First-principles data

orthorhombic TaGe (Fdd2)
functional: r²SCAN
lattice parameter a: 4.885 Å
lattice constant b: 4.886 Å
cell length c: 11.93 Å
density: 11.83 g/cc
average nearest-neighbour interatomic distance: 2.611 Å
Ge–neighbour distance averaged over the 6 closest atoms: 2.636 Å

rhombohedral CoRh3S8 (R-3m)
functional: rVV10
heat of formation: -0.40 eV per atom